Computed values

compound  symmetry  functional  volume per atom [Å³ per atom]
orthorhombic K₂ZnO₂  No. 72  GGA-PBE  17.5
CsLiPt  P63/mmc  GGA-PBE  29.6